DFT results

[r2SCAN+rVV10] Cs3CoBr5 [I4/mcm]: ρ = 4.21 g/cm^3, energy relative to competing phases = -1 meV atom⁻¹, cohesive energy = 3.26 eV/atom